DFT results

crystal & symmetry & theory & Néel temperature T$_{N}$ [K] & T$_{ord}$ (mean field) [K] & Weiss temperature [K] & magnon bandwidth W [meV] & fastest spin-wave speed [km s⁻¹] & lowest spin-wave speed c$_{min}$ [km s⁻¹] \\
\hline
Tl-1212 TlSr$_{2}$YCu$_{2}$O$_{7}$ & - & r2SCAN & 236 & 387 & -328 & 476 & 150 & 18 \\
monoclinic libethenite (dicopper hydroxide phosphate) & - & r²SCAN+U & 18 & 54 & -48 & 30 & 8.5 & 2.5 \\
Rb$_{2}$ZnMnF$_{6}$ & Fm-3m, no. 225 & r²SCAN+U & 1.7 & 4.8 & -14 & 0.97 & 0.61 & 0.09 \\
ZnCoF$_{4}$ & C2/c, no. 15 & r²SCAN+U & 7.7 & 12 & -14 & 2.3 & 0.89 & 0.38 \\